First-principles data

DFT-HSE06 run on Ge-I, substitutional N impurity, at the measured lattice, charge 0, spin 1/2, about C3v symmetry, nucleus: Ge with 4 Ge at 2.44 to 2.49 Å, 2.49 Å from the atom with the most spin, mean of 6 alike (remark: probably depends on the cell's size; sensitive to the k-mesh; rough, as it's sensitive to the k-mesh; the isotropic part lacks core polarization) finished: isotropic ⁷³Ge hyperfine coupling a = -7.73 MHz, axial ⁷³Ge hyperfine coupling b (A∥ = a + 2b) = -0.64 MHz
DFT-HSE06 run on zinc-blende Si0.5Ge0.5, germanium–silicon divacancy, an ordered alloy, charge -2, spin 1, about Cs symmetry, nucleus: Ge with 4 Si at 2.40 to 2.43 Å, 4.06 Å from the atom with the most spin, mean of 2 alike (remark: the isotropic part lacks core polarization) finished: isotropic ⁷³Ge hyperfine coupling a = -6.21 MHz, axial ⁷³Ge hyperfine coupling b (A∥ = a + 2b) = -0.92 MHz